With HSE, we obtain for the B_Si-Si_N associate in β-silicon nitride (N site surrounded by 3 Si atoms averaging 1.73 Å away, m_tot(q = +1) = 1 μB, m_tot(q = 0) = 0 μB) (remark: the same atoms are lower as another defect; such barriers missed their lab check, and real ones can be far lower) an electron capture barrier from Marcus theory (initial charge state +1) of 2.40 eV, a ΔE_b for hole capture, q = 0 (classical, from potential energy curves along the configuration coordinate) of 0.20 eV and a Marcus barrier for hole capture in charge state 0 of 0.12 eV.
With HSE06 on r2SCAN geometries, we obtain for an O atom (bonded to 4 Ga; 2.84 Å from the defect) at an O vacancy holding one H (charge +1; as H on metal; the missing O was bonded to 1 In and 2 Ga; nearest metals Ga at 1.9 Å, Ga at 1.9 Å, In at 2.4 Å, In at 3.4 Å and Ga at 3.5 Å) in In-Ga-O in the amorphous phase (In:Ga at. ratio 1:1) (remark: such values missed their lab check; a learned potential made the glass) a ¹⁷O C_Q of 4.05 MHz.
With r²SCAN, we obtain for an O atom (bonded to 3 In and 1 Ga; 3.67 Å from the defect) at an O vacancy with one H 2.1 Å away (charge -1; as H on metal; the missing O was bonded to 3 In and 1 Zn; the metals nearest to the vacant site are Zn at 1.7 Å, In at 1.7 Å, In at 2.1 Å, In at 2.6 Å and Zn at 3.6 Å) in amorphous In-Ga-Zn oxide (In:Ga:Zn = 2:1:2) (remark: not checked against measurements; a learned potential made the glass; it may ionize in a larger cell; metals trap two of the electrons, and in HSE06 such forms are almost never as stable as charge +1; without the cell's charged background, about 0.2 eV higher per unit of positive charge; with the core hole its sign may differ) an initial-state O 1s core-level binding energy shift relative to the O average in the defect-free film of 0.56 eV and a defect-induced initial-state shift in the O 1s binding energy of the same atom of -0.17 eV.
Calculations on a surface O atom (bonded to 2 Ga, and to C of the adsorbate; 0.9 Å above the adsorbate-free surface's top heavy atom) beside intact adsorbed HCOOH on pristine (010) facet of β-phase Ga₂O₃ (0.73 nm⁻² coverage) with r2SCAN+rVV10 (remark: the surface is metastable, as it has a lower form; at best metastable, as a reacted form is lower; a bond of the surface opens) yield a shortest O–Ga bond length of 1.92 Å, a longest O-Ga bond distance of 1.99 Å and an O–C(ads) bond length of 1.46 Å.
With DD-PBE0 on HSE06 geometries, we obtain for Mg on Ga's site next to P on N's site in wurtzite GaN (space group P63mc) (charge 0, spin 1/2, about C3v symmetry, nucleus: N with 4 Ga at 1.95 to 1.96 Å, 3.26 Å from the atom with the most spin, mean of 3 alike) a ¹⁴N isotropic hyperfine coupling constant of 4.79 MHz, a dipolar hyperfine coupling T of ¹⁴N (A∥ = A_iso + 2T) of 2.54 MHz, a C_Q(¹⁴N) of 0.36 MHz and a spin density integrated over the atom's Voronoi cell of 0.047 electrons.
With HSE, we obtain for V_O + S near the interface of a-HfO₂ on a-InGa₃Zn₂O₈ (at a depth of 0.7 Å in amorphous InGa₃Zn₂O₈ from interface 1) (remark: one site in one model; this method missed its lab check) an isotropic S-33 hyperfine coupling constant of the atom with the largest spin density, charge state +5 of 51.7 MHz.
With HSE, we obtain for a complex of hydrogen with germanium-site phosphorus close to where GeO₂ meets (001)-oriented Ge (distance from interface 1 into the Ge: 3.6 Å) (remark: one site in one model; one charge is only metastable; this method missed its lab check) a (+2/+1) charge transition level above the Ge VBM of -0.38 eV and a (+1/0) charge transition level above the Ge VBM of -0.24 eV.
Calculations on an ordered monolayer of the phosphonic acid C12H27O3P (R-PO(OH)2 → RPO3H* + ½ H2, R = dodecyl) on pristine Ti(0001) (areal density 4.49 nm⁻², 1-molecule supercell) with BEEF-vdW on rev-vdW-DF2 geometries (remark: not checked against measurements; r2SCAN+rVV10's magnetism here may be an artefact; without spin, though the layer may be magnetic) yield a reaction energy per molecule relative to the uncoated surface and gas-phase molecules (negative = favorable) of -4.14 eV.